DFT results

We ran r2SCAN meta-GGA on LaNb<sub>2</sub>Ir<sub>2</sub> [I4/mmm, tetragonal] and found that its mean Bader basin volume (La) is 22.1 Å³, its mean Bader basin volume (Nb) is 15.3 Å³ and its mean Bader basin volume (Ir) is 26.8 Å³.
We ran r2SCAN+rVV10 on Tl<sub>3</sub>InCr<sub>2</sub>Se<sub>6</sub> [C2/m, monoclinic] and found that its site moments (In) is 0.04 μB and its site moments (Cr) is 2.98 μB.
When the 121Sb Mössbauer spectrum of La3Ni4Sb4 [Immm] is calculated with r2SCAN meta-GGA, the mean isomer shift against InSb is 1.87 mm/s.
When Hf<sub>2</sub>ZnGe [P2<sub>1</sub>/m, monoclinic] is calculated with r2SCAN meta-GGA, the nearest neighbours (Zn–Ge) is 2.48 Å, the nearest neighbours (Hf–Zn) is 2.73 Å and the nearest neighbours (Hf–Ge) is 2.76 Å.
We ran r2SCAN+rVV10 on the 121Sb Mössbauer resonance in K<sub>2</sub>CaInSb<sub>2</sub> [Ibam, orthorhombic] and found that its isomer shift against InSb (Sb) is 0.43 mm/s, its quadrupole coupling (Sb) is -10.16 mm/s, its field gradient Vzz (Sb) is 23.2 ×10²¹ V/m² and its field gradient's asymmetry (Sb) is 0.92.
When Y<sub>6</sub>CoBi<sub>2</sub> [Imm2, orthorhombic] is calculated with r2SCAN+rVV10, the magnetisation is 0.18 T and the spin polarisation at Fermi level is 32 %.
When CsRbNpS<sub>3</sub> [C2/c, monoclinic] is calculated with r2SCAN+rVV10, the electron mass (at 8° from c) is 4.2 m_e, the electron mass (along b) is 20 m_e and the electron mass (at 8° from the normal to the bc plane) is 32 m_e.
We ran r2SCAN meta-GGA on W<sub>3</sub>Mo [I4/mmm, tetragonal] and found that its bulk modulus is 308 GPa.